IrPt₃ (space group Pm3̄m, cubic), neutral H interstitial (Hᵢ), 32-atom cell / BEEF-vdW / DOS within ~0.4 eV of E_F: 1.389 states/eV per atom